{"compound": "a-In-Ga-Zn-O (In:Ga:Zn = 1:3:6) containing an O_i defect", "system": "at a site where it rests at charge 0 as a peroxide ion, with O bonded to Ga at 1.92 Å, Zn at 2.02 Å, and O bonded to Zn at 2.05 Å, Zn at 2.06 Å, In at 2.65 Å, Fermi level at the conduction band minimum, against ½O2", "method": "r²SCAN", "remark": "a learned potential made the glass; not checked against measurements, and a related check on crystals missed; a single hole may be bound too weakly; one site in one model", "E_form, charge state -1 [eV]": 0.04}
{"compound": "CH3CH2CH2CH adsorbed on Pt(111)", "method": "RPBE//rev-vdW-DF2", "remark": "the same calculation in rev-vdW-DF2 missed its lab check", "formation energy with CH4(g) and H2(g) as reference states [eV]": 3.56}
{"compound": "CH2N(ads) on the mixed Ni–Si termination of NiSi(010) (unit cell edges b < a < c)", "method": "optB88-vdW//rev-vdW-DF2", "remark": "the same calculation in rev-vdW-DF2 missed its lab check", "formation energy w.r.t. CH4(g) + NH3(g) + H2(g) [eV]": 0.83}
{"compound": "RuO* on Si-precovered Ru(0001), 15.7 Si nm⁻²", "system": "surface cell area 1.02 nm²", "method": "optB88-vdW//rev-vdW-DF2", "remark": "the same calculation in rev-vdW-DF2 missed its lab check on clean surfaces; the layer is metastable", "formation energy with Ru(s), H2O(g) and H2(g) as reference states [eV]": -0.25, "adsorption energy relative to that on the clean surface (positive = destabilized) [eV]": -1.33}
{"compound": "Rh(CO)2_ads on rhodium (211)", "method": "rev-vdW-DF2", "remark": "this method missed its lab check", "E_f (vs. Rh(s), CH4(g), H2O(g), H2(g)) [eV]": 1.72}
{"compound": "near-interface N vacancy in Si2N2O/Si(001)", "system": "0.4 Å into the Si from interface 2, at a site bonded to 3 Si, Fermi level at the VBM of Si, against N2 molecules", "method": "r²SCAN", "remark": "one site in one model; the carrier is trapped on other atoms nearby; not checked against measurements", "E_form(q = +2) [eV]": 2.18}
{"compound": "Al(acac) adsorbed on Ni(111)", "system": "acac: acetylacetonate", "method": "rev-vdW-DF2", "remark": "this method missed its lab check", "E_f (vs. Al(s), CH4(g), H2O(g), H2(g)) [eV]": 2.14}
{"compound": "F on O's site in amorphous In-Ga-Zn oxide (In:Ga:Zn = 5:1:3)", "system": "at an O site originally bonded to Zn at 1.91 Å, Zn at 1.98 Å, In at 2.16 Å, In at 2.23 Å, Fermi level at the conduction band minimum, against ½F2 and ½O2", "method": "HISS", "remark": "a learned potential made the glass; not checked against measurements; one site in one model", "E_form, charge state +1 [eV]": -0.36, "E_form, charge state -1 [eV]": 2.48}
{"compound": "WHOF3_ads on tungsten (110)", "method": "rev-vdW-DF2", "remark": "this method missed its lab check; some starts fell apart, so it may be short-lived", "E_f (vs. W(s), HF(g), H2O(g), H2(g)) [eV]": -4.30}
{"compound": "interstitial fluorine in amorphous InGaZnO4 quenched at 3 K/ps", "system": "site of a twofold-coordinated fluoride anion at charge -1, F–Zn distances of 2.06 and 2.08 Å, Fermi energy at the conduction band edge, with respect to ½F2", "method": "r²SCAN", "remark": "a learned potential made the glass; not checked against measurements; one site in one model", "E_form, charge state -1 [eV]": -2.87}
{"compound": "SiH2F adsorbed on Si-terminated C54-TiSi2(111)", "method": "rev-vdW-DF2", "remark": "this method missed its lab check", "formation energy w.r.t. HF(g) + SiH4(g) + H2(g) [eV]": -1.54}
{"compound": "SiBr2CH3(ads) on Mo3Si(110) with Si termination", "method": "r²SCAN+rVV10//rev-vdW-DF2", "remark": "the same calculation in rev-vdW-DF2 missed its lab check", "reaction energy of formation from gaseous CH4, SiH4, HBr and H2 [eV]": -2.93}
{"compound": "interstitial H near the Si(001)/Si3N4 interface", "system": "1.5 Å into the amorphous Si3N4 from interface 1, bonded to 1 N at charge +1, bonded to 1 Si at charge -1, Fermi level at the VBM of Si, against H2 molecules", "method": "r²SCAN", "remark": "one site in one model; not checked against measurements", "E_form(q = +1) [eV]": -0.06, "E_form(q = -1) [eV]": 1.35}
{"compound": "incorporated water (one molecule, as H2O or two hydroxyls) in amorphous In-Ga-Zn-O with [In]:[Ga]:[Zn] = 3:1:1", "system": "at a site beside a void where it rests at charge 0 as two hydroxyls, with O bonded to In at 2.18 Å, In at 2.25 Å, In at 2.27 Å, and O bonded to In at 2.20 Å, In at 2.21 Å, Fermi level at the conduction band minimum, against water vapour", "method": "HSE06 (relaxed in HSE06)", "remark": "a learned potential made the glass; not checked against measurements, and a related check on crystals missed; without dispersion; one site in one model", "E_form, charge state 0 [eV]": -1.24}
{"compound": "CHCHCHCHCH adsorbed on Ni-terminated δ-Ni2Si(100) (axes b < a < c)", "method": "rev-vdW-DF2", "remark": "this method missed its lab check", "formation energy with CH4(g) and H2(g) as reference states [eV]": 5.35}
{"compound": "Al(CH3)2 adsorbed on the CH3-precovered Al-terminated θ-CuAl2(001) surface (6.8 CH3/nm²)", "system": "surface cell area 1.46 nm²", "method": "r²SCAN+rVV10//rev-vdW-DF2", "remark": "the same calculation in rev-vdW-DF2 missed its lab check on clean surfaces; the surface itself rearranges; the layer rearranges into a higher form than its reference, and a lower one may exist", "formation energy with Al(s), CH4(g) and H2(g) as reference states [eV]": 1.19, "adsorption energy relative to that on the clean surface (positive = destabilized) [eV]": 0.44}